Sc2SnN, (11-20) film, about 10 Å thick (on the ordered crystal's own axes), with Al for the outermost Sc by r²SCAN => density of states N(E) averaged over approximately EF ± 0.2 eV 0.321 states/eV per atom
Pt8Ni [I4/mmm], (100) surface, 16.5 Å film by HSE06 => density of states N(E) averaged over approximately EF ± 0.2 eV 0.635 states/eV per atom, degree of spin polarisation around EF -9.19 %, largest single-site spin moment (m_max) 1.523 μB
Y3AuZn2 [P-3m1], (11-20) slab, 5.0 Å film by PBEsol => density of states N(E) averaged over approximately EF ± 0.2 eV 1.162 states/eV per atom
TaNb2W8 [C2/m], (110) surface, 9.3 Å film by PBEsol => density of states N(E) averaged over approximately EF ± 0.2 eV 0.884 states/eV per atom
MoRh4Pt4 [I4/mmm], (110) surface, 11.5 Å film by SOGGA => density of states N(E) averaged over approximately EF ± 0.2 eV 1.068 states/eV per atom
TiNb2Mn3 [P4/mmm], (110) slab, 6.4 Å film by mBEEF (remark: doubtful) => density of states N(E) averaged over approximately EF ± 0.2 eV 0.825 states/eV per atom, degree of spin polarisation around EF -33.60 %, largest single-site spin moment (m_max) 2.912 μB
Sc6BiSe3 [P21/m], (010) surface, 7.7 Å film by PBEsol => density of states N(E) averaged over approximately EF ± 0.2 eV 1.166 states/eV per atom
La2PdGa10, (101)-oriented film, about 13 Å thick (on the ordered crystal's own axes) by HSE12s => density of states N(E) averaged over approximately EF ± 0.2 eV 0.261 states/eV per atom
La3RhSe2, (001) film, about 9 Å thick (on the ordered crystal's own axes), with S for the outermost Se by BEEF-vdW => density of states N(E) averaged over approximately EF ± 0.2 eV 1.127 states/eV per atom
Rh2Pd3, (0001)-oriented film, about 11 Å thick ({111} on the underlying cubic axes), with Ru for the outermost Rh by HSE06 => density of states N(E) averaged over approximately EF ± 0.2 eV 0.938 states/eV per atom
BaNbRhAs2 [I-4m2], (100) surface, 12.2 Å film by MS1 => density of states N(E) averaged over approximately EF ± 0.2 eV 0.553 states/eV per atom
CoPt3 [I4/mmm], (100) slab, 3.8 Å film by r2SCAN+rVV10 => density of states N(E) averaged over approximately EF ± 0.2 eV 0.746 states/eV per atom, degree of spin polarisation around EF -18.68 %, largest single-site spin moment (m_max) 2.434 μB